Cl2La2Pb (P-3m1), neutral Pb vacancy, 30-atom supercell, elemental reference states by r²SCAN+rVV10 → ΔE_f 3.56 eV